Q: What does DFT-r2SCAN give for a Sb/amorphous ZrO$_{2}$ stack (remark: a learned potential made the glass; this method failed a lab check: effective work function on HfO₂)?
A: The effective metal work function is 4.574 eV.

Task: estimate the DFT-r2SCAN result for a crystalline WAlC$_{2}$/amorphous Al$_{2}$O$_{3}$ stack, interfacial oxygen 2 nm⁻² (remark: a learned potential made the glass; this method failed its lab check).
Answer: effective metal work function 3.846 eV